Computed values

We ran DD-PBE0 on HSE06 geometries on B on Hf's site in monoclinic HfO2 in P21/c (charge 0, spin 1/2, about C1 symmetry, nucleus: Hf with 7 O at 2.03 to 2.20 Å, 2.18 Å from the atom with the most spin) (remark: the isotropic part lacks core polarization) and found that its isotropic component of the ¹⁷⁷Hf hyperfine tensor is -22.2 MHz and its dipolar ¹⁷⁷Hf hyperfine coupling constant T (A∥ = a$_{iso}$ + 2T) is -0.73 MHz.